Simulation summary

When the etch step (*O)2SiF2 + F(g) → (*O)SiF3 + *O• (F• breaking the Si-O back bond, from the Si side) on α-quartz SiO2(0001) carrying 9.7 F per nm² (1.44 nm² supercell) is calculated with HSE06-D3(BJ)//r²SCAN+rVV10 with a ωB97M-V cluster correction (remark: not checked against measurements), the energy of adsorption before the reaction step (negative if bound) is -0.07 eV and the ΔE from the separated reactants to the product is -0.46 eV.